Calculated properties

Task: estimate the r²SCAN+rVV10 result for ZnPtSeO6 (P-31c).
Answer: E_f -0.89 eV atom⁻¹

Task: estimate the derived from the RPA on the spins' coupling (on r²SCAN+U's orbitals) result for Sr(VO)₂(PO₄)₂ (Fdd2) (remark: too small to rank the orders).
Answer: RPA energy of the ferromagnetic state relative to the most stable antiparallel order 0.5 meV per magnetic atom

Q: What does r²SCAN+rVV10 give for CdI2-type magnesium iodide (P-3m1)?
A: The crystal density is 4.49 g/cm3, the energy relative to competing phases is -654 meV/atom and the cohesion energy is 2.80 eV atom⁻¹.
Measurements on MgI2 (P-3m1) find a density of 4.43 g/cm³ (observed density) and a cohesive energy of 2.52 eV per atom (heats of formation).

Q: What does DFT-r2SCAN give for the (010) surface of RbSbO₂ (C2/c)?
A: The E_surf is 0.16 J m-2.

Q: What does DFT-r2SCAN give for the (01-11) surface of TiTaN (P3m1)?
A: The E_surf is 2.24 J m-2.

Task: estimate the DFT-r2SCAN result for V₃Se₄ (C2/m).
Answer: crystal density 5.73 g/cm3, energy relative to competing phases -31 meV/atom, cohesion energy 4.49 eV atom⁻¹ and DOS at EF 0.10 per eV per atom

Task: estimate the DFT-r2SCAN result for Fe₂Co₃Ga (P-3m1).
Answer: crystal density 8.69 g/cm3, energy relative to competing phases 5 meV/atom, cohesion energy 4.62 eV atom⁻¹ and DOS at EF 0.19 per eV per atom

Task: estimate the DFT-HSE06 result for Mg3Al2Se6 (R3).
Answer: calculated direct band gap 3.19 eV

Task: estimate the r²SCAN+U result for the (11-1) surface of Fe2Ti2O7 (C2/m).
Answer: E_surf 1.06 J m-2

Task: estimate the G0W0@r²SCAN (with r²SCAN's spin-orbit coupling added) result for Ag₂HgSnSe₂S₂ (C2).
Answer: calculated direct QP gap (G₀W₀+SOC) 0.65 eV and smallest vertical gap minus band gap by single-shot GW including spin-orbit effects 0.00 eV

Task: estimate the r²SCAN+U result for Li₂Fe₅Si₅O₁₆ (P1).
Answer: atomic volume 12.7 Å3/atom

Q: What does DFT-r2SCAN give for Ba₃Ni₇B₂ (R-3m)?
A: The magnetization M is 0.00 μB per atom.